According to PBEsol, cleavage along a (0001) plane doped with La at Co sites in cobalt [#194] (La coverage 4.78 atoms nm⁻² or 1 per 4 primitive 1×1 cells, no net cell charge, cleavage through a 1.98 Å interlayer gap) (remark: this method missed its lab check) has a change in relaxed work of separation per La atom (bulk-to-surface segregation energy, negative if embrittling) of -4.19 eV and a change in relaxed work of separation ΔW<sub>sep</sub>/W<sub>sep</sub>,0 relative to the pure crystal of -63.4 %.